DFT results

Ni3Cu3Al2 in No. 156 / MS-PBEl / electronic DOS in a window of about ±0.4 eV centered on the Fermi energy 0.585 states/eV per atom / near-E_F spin polarization -35.69 % / maximum spin magnetic moment on a single atom 0.852 Bohr magnetons
BaSrZn2 in No. 123 / DFT-HSE06 / electronic DOS in a window of about ±0.4 eV centered on the Fermi energy 0.661 states/eV per atom
LaScAgGa in No. 216 / HSE12 / electronic DOS in a window of about ±0.4 eV centered on the Fermi energy 0.515 states/eV per atom
Ti6Pb2O in No. 164, Bi incorporated on the Pb sublattice (Bi(Pb)), substitution level 1/6 / DFT-HSE06 / electronic DOS in a window of about ±0.4 eV centered on the Fermi energy 0.623 states/eV per atom
Nb2Ni3Si in No. 194, neutral Si vacancy defect (Vac(Si)), periodic cell with 36 atoms / DFT-r2SCAN (remark: doubtful: the average over energy may be far from the value at the Fermi level itself, and can even change the other way) / electronic DOS in a window of about ±0.4 eV centered on the Fermi energy 1.169 states/eV per atom
Cu9ZnGa2 in No. 123, neutral Cu vacancy defect (Vac(Cu)) (site 4 of 4), periodic cell with 48 atoms / DFT-HSE06 / electronic DOS in a window of about ±0.4 eV centered on the Fermi energy 0.219 states/eV per atom
PdTe in R-3m, As substituting for Te, 1 in 14 / SOGGA / electronic DOS in a window of about ±0.4 eV centered on the Fermi energy 0.502 states/eV per atom
CdHgS2 in No. 123 / WC / electronic DOS in a window of about ±0.4 eV centered on the Fermi energy 0.245 states/eV per atom / mixing energy relative to CdS and HgS in the Fm-3m structure 5.267 meV/atom